Simulation summary

ZrNiP (zirconium nickel phosphide) (space group P$\bar{6}$m2, #187) by rSCAN => formation energy -1.27 eV/atom
Fe-Co compound Fe$_7$Co (space group Im$\bar{3}$m, #229) by DFT (r2SCAN) => formation energy -0.06 eV/atom
Hf2ZnAl3 (space group R-3m) by DFT (LDA) (remark: doubtful: it includes the strain energy of another functional's geometry) => formation energy -0.45 eV/atom
ZnIn2SnN4 (space group I-4) by DFT (LDA) (remark: doubtful: it includes the strain energy of another functional's geometry) => formation energy -0.19 eV/atom
CdAlPSe (space group R3m, #160) by PET-MAD-S 1.6 (machine-learned potential) => formation energy -0.70 eV/atom
TiMg2 (space group P6/mmm) by MACE-MPA-0 (machine-learned potential) => formation energy 0.22 eV/atom
CaPbC$_4$N$_4$S$_4$ (space group C2, #5) by vdW-DF-cx (remark: doubtful: it includes the strain energy of another functional's geometry) => formation energy -0.22 eV/atom
AgHgPTe$_4$ (space group Pc, #7) by DFT (LDA) (remark: doubtful: it includes the strain energy of another functional's geometry) => formation energy 0.06 eV/atom